{"compound": "MoPt", "space_group": "Pmma, No. 51", "system": "(010) in-plane biaxial strain of -2.4%", "method": "HSE06", "atomic volume [Å³/atom]": 14.4}